Simulation summary

[r²SCAN+rVV10//rev-vdW-DF2] SiCl₂CH₃(ads) → CH₃(ads) + SiCl₂(ads) on hexagonal MoSi₂(101̄1) (Si termination) (remark: not checked against measurements): energy of reaction with all species adsorbed separately = -0.45 eV
[rev-vdW-DF2] reaction Mo(acac)* + O* → Mo(CH3C(O)CHC(CH2)O)* + OH* on Mo(111), acac: acetylacetonate (remark: this method puts whole depositions too far uphill): energy of reaction with all species adsorbed separately = 0.04 eV
[rev-vdW-DF2//r²SCAN+rVV10] bare Co(0001), reaction [C2H3O2]* + MoO2Cl2 → Cl* + [C2H3O2]MoO2Cl* at a full inhibitor layer of acetic acid (bound by AcOH → C2H3O2* + ½ H2; 6.8 per nm²), 1.47 nm² cell (remark: not checked against measurements): reaction energy from the separated reactants to the adsorbed products = -0.13 eV
[r²SCAN] F on O's site in amorphous Ga-Zn oxide (Ga:Zn = 1:2), at an O site originally bonded to Ga at 1.86 Å, Ga at 1.87 Å, Zn at 2.00 Å (remark: a learned potential made the glass; not checked against measurements; one site in one model; in a larger cell the conduction band may take its electrons; includes a lasting rearrangement of the glass): (−1/+1) thermodynamic transition level below the conduction band edge = -0.58 eV
[optB88-vdW//rev-vdW-DF2] CH₃NC(CH₃)NC* → CH₂NC(CH₃)NC* + H* on Ru(101̄5) (remark: the same calculation in rev-vdW-DF2 missed its lab check): forward activation barrier from the adsorbed reactant = 0.51 eV
[PBE0-D3(BJ)//ωB97X-D3(BJ)] ligand-exchange pathway from TiF₄ + Al(C₂H₅)₃ to Ti(C₂H₅)F₃ + Al(C₂H₅)₂F in the gas phase (remark: not checked against measurements): singlet TS enthalpy at 298 K with respect to the isolated reactants (step 2 of 2) = -47.6 kJ mol⁻¹
[HSE06 on r²SCAN geometries] initially bare Si(100), with buckled dimers (p(2×2)), then modified (added HF: 3.4 per nm²), recoil ejection of SiF from the surface, kick along the outward normal to the group SiF as a whole, which has 3 Si-Si bonds to the surface and whose Si lies 1.51 Å below the highest atom, 1.18 nm² cell at 0 K (remark: the same calculation in r2SCAN missed its lab check on differences between elements' cohesive energies): frozen-fragment dissociation energy for loss of neutral SiF = 6.46 eV
[r²SCAN] tetragonal (P42/nmc) HfO2 with Al on 6.25% of the cation sites, Sc on 6.25% of the cation sites and compensating vacancies on 3.12% of the O sites, stress-free, one quasi-random Hf28Al2Sc2O62 cell (remark: not checked against measurements; the tetragonal cell is distorted, and is tetragonal only on average): shortest pseudocubic lattice parameter = 5.056 Å, length of the middle pseudocubic axis = 5.076 Å, longest pseudocubic lattice constant = 5.151 Å
[PBEsol] yttrium- and cerium-doped Pca2_1 Hf₀.₅Zr₀.₅O₂ with the two dopants on 6.25% and 3.12% of the cation sites respectively and 1.56% of the O sites vacant for charge compensation, zero pressure, single Zr₁₅Hf₁₄Y₂CeO₆₃ SQS realization, lowest switching path found with all atoms free to move independently, 32 f.u. (remark: not checked against measurements): ferroelectric switching barrier = 33.4 meV per formula unit
[RPBE//rev-vdW-DF2] MoCl2 adsorbed on Si-terminated Mo3Si(110) (remark: the same calculation in rev-vdW-DF2 missed its lab check): formation energy E_f with respect to solid molybdenum and gaseous HCl and H₂ = -1.27 eV
[r²SCAN+rVV10] amorphous HfO2 with 6.7 OH per nm², reaction Hf(NMe2)4 → HfC8H24N4(H)* (in which the surface's O-H bond parts, with what it took from the surface in brackets; Hf(NMe2)4 = tetrakis(dimethylamido)hafnium) at a full inhibitor layer of trichloro(propyl)silane (bound by Si(nPr)Cl3 + H* → SiC3H7Cl2* + HCl; 2.5 per nm²), 1.19 nm² cell (remark: not checked against measurements; one patch of a glass that a learned potential made): ΔETS (vs. separated reactants) = -0.34 eV, activation energy Ea referenced to the adsorbed state = 0.56 eV, change in transition-state energy due to the inhibitor (inhibited − uninhibited, most favorable site on each) = 2.11 eV, reaction energy from the separated reactants to the adsorbed products = -0.59 eV
[r²SCAN+rVV10//rev-vdW-DF2] the reaction CH3OH* → CH3O* + H* on Si-terminated C54-TiSi2(111) (remark: the same calculation in rev-vdW-DF2 missed its lab check): forward activation barrier from the adsorbed reactant = 0.54 eV, apparent activation barrier, referenced to the gas-phase reactant = -0.02 eV
[DD-PBE0 on HSE06 geometries] alpha-quartz SiO₂, rhenium replacing silicon (Re_Si), charge -1, spin 2, about C2 symmetry, nucleus: Si with 4 O at 1.57 to 1.63 Å, 3.31 Å from the atom with the most spin, mean of 2 alike (remark: the ground state is unsure): N↑ − N↓ in the atom's Voronoi cell = 0.012 electrons
[PBEsol] SrTiO₃ crystallized in a perovskite lattice, (110) film at +0.5% biaxial strain, space group Cc, pseudocubic axes a ≤ b (remark: not checked against measurements; functionals disagree on how polar it is; omits the quantum motion that keeps real SrTiO3 non-polar): site-averaged Ti polar displacement δa = 0.048 Å, mean polar off-centring of titanium along the b axis = 0.047 Å, mean Ti polar displacement along the c axis = 0.076 Å
[transition-state theory on optB88-vdW//r²SCAN+rVV10] OH-terminated amorphous Al₂O₃ (7.2 OH nm⁻²), reaction pyrrole → NC4H4* + H* (by N-H scission), 1.11 nm² supercell, gas pressure 10 Pa (remark: r2SCAN+rVV10 missed its lab check on sticking probabilities; includes a surface proton's move; one patch of a glass that a learned potential made; the product can fall back, so it assumes a further step that takes 1 s; the slab has a lower form; with estimated vibrations): log10 of the net rate per site in s⁻¹ at 150 °C, ignoring competing reactions = -19.6, log10 of the net rate per site in s⁻¹ at 250 °C, ignoring competing reactions = -18.5, log10 of the net rate per site in s⁻¹ at 350 °C, ignoring competing reactions = -17.7, log10 of the net rate per site in s⁻¹ at 450 °C, ignoring competing reactions = -17.2
[r²SCAN] amorphous Ga2O3, 12 non-hydroxyl O atoms (those within 4 Å of the defect) at interstitial H (charge -1; as a hydroxyl; nearest metals Ga at 2.3 Å, Ga at 2.5 Å, Ga at 2.6 Å, Ga at 2.9 Å and Ga at 3.2 Å) (remark: not checked against measurements; a learned potential made the glass; metals trap two of the electrons, and in HSE06 such forms are almost never as stable as charge +1; includes a lasting rearrangement of the glass; without the cell's charged background, about 0.2 eV higher per unit of positive charge): mean initial-state O 1s core-level shift (CLS) in binding energy vs. the same atoms without the defect = -0.16 eV